Calculated properties

formula	system	method	remark	result
N_O in low-density a-InGaZnO₄ (4.75 g/cm³)	at an O site originally bonded to In at 2.11 Å, In at 2.14 Å, In at 2.26 Å	HSE06	a learned potential made the glass; not checked against measurements, and a related check on crystals missed; a single hole may be bound too weakly; one site in one model	effective correlation energy U 0.38 eV
3-layer H-phase MoTe₂ with the stacking sequence AbA-BaB-AbA	sites lettered from the bottom, anions in capitals	rev-vdW-DF2	not checked against measurements	mean electrostatic potential at layer 2's atoms minus layer 1's (from the bottom) 9.6 mV; mean electrostatic potential at layer 3's atoms minus layer 2's (from the bottom) -9.6 mV
*SiHCH₂CHCH₂ → *CH₂CHCH₂ + *SiH on the Si-terminated (111) facet of NiSi₂	-	rev-vdW-DF2	this method missed its lab check; no saddle, as the path falls straight to the products	energy of the proposed path's top above the adsorbed reactant 0.64 eV
outward diffusion of B at the Ru(0001) surface	1.7 B atoms/nm², from its most stable site 2.15 to 4.3 Å deep to that up to 2.15 Å deep	BEEF-vdW on rescaled rev-vdW-DF2 geometries	not checked against measurements	overall barrier (without zero-point energy) 1.96 eV